| Compound | Symmetry | System | Theory | Remark | Result |
|---|---|---|---|---|---|
| 4H-silicon carbide | - | Ti-Mg pair (Ti_Si–Mg_Si), 4H polytype, charge -2, C1 symmetry, local vibrational mode: the 3rd highest of 5, mostly of atoms other than the defect's Mg, in a phonon gap | PBEsol at r2SCAN's lattice | its lab check passed, but had no case like this | harmonic wavenumber 689 cm-1 |
| rutile tin dioxide | P4_2/mnm | N-N pair (N_O–N_O), charge +2, C1 symmetry, local vibrational mode: the only one, mainly a stretch of N-N | RPBE at r2SCAN's lattice | its lab check passed, but had no case like this | harmonic wavenumber 1320 cm-1 |
| polar orthorhombic hafnium oxide | Pca2_1 | H-Zr pair (H_i–Zr_Hf), charge -1, C1 symmetry, local vibrational mode: the highest of 3 | r²SCAN | - | harmonic wavenumber 1570 cm-1; harmonic wavenumber (D in place of the defect's H) 1121 cm-1 |
| SiO2(101) (α-cristobalite, 4.9 single silanols/nm²) | - | loss peak (mostly the umbrella of CH3 bonded to Si) in the infrared difference spectrum (after less before, reacting groups only, field normal to the surface, 20 cm-1 line width) of the step O-SiMe3* + Si2Cl6 → O-Si(SiCl3)Cl2* + SiMe3Cl (earlier: SiMe3(NMe2) binds at O-H and loses NMe2 as HNMe2; SiCl3 = trichlorosilyl), supercell cross-section 1.6 nm² | r2SCAN+rVV10 | such values missed their lab check in r2SCAN+rVV10; the product may have lower forms | harmonic wavenumber 1275 cm-1 |
| β-Si3N4(0001) with 6.0 NH2 and 6.0 NH per nm² | - | band of the scissor of CH2 bonded to two C (2 modes per cell) at the reacting site after the step Ru(chd)(CO)3 → Ru(chd)(CO)2* + CO (chd = 1,3-cyclohexadiene), 1.5 nm² cell | r2SCAN+rVV10 | such values missed their lab check in r2SCAN+rVV10; the product may have lower forms | harmonic wavenumber (intensity-weighted mean) 1501 cm-1; harmonic wavenumber with D in place of H 1100 cm-1 |
| bare molybdenum (110) substrate | - | band of the antisymmetric deformation of CH3 bonded to Al (2 modes per cell) at the reacting site after the step AlHMe2 → AlMe2* + H*, supercell cross-section 1.1 nm² | r2SCAN+rVV10 | such values missed their lab check in r2SCAN+rVV10; the product may have lower forms | harmonic wavenumber (intensity-weighted mean) 1427 cm-1; harmonic wavenumber with D in place of H 1033 cm-1 |
| cubic yttrium oxide | - | Si-N pair (Si_Y–N_O), charge +1, C1 symmetry, local vibrational mode: the 2nd highest of 5 | HSE06 at r2SCAN's lattice | its lab check passed, but had no case like this | harmonic wavenumber 780 cm-1 |
| c-boron arsenide | - | H-As pair (H_i–As_B), charge +1, C3v symmetry, local vibrational mode: the 2nd highest of 2, a bend or wag of H across its bond to As, 2-fold degenerate | HSE06 at r2SCAN's lattice | the cell may be too small | harmonic wavenumber (64-site cell, one k-point) 1154 cm-1 |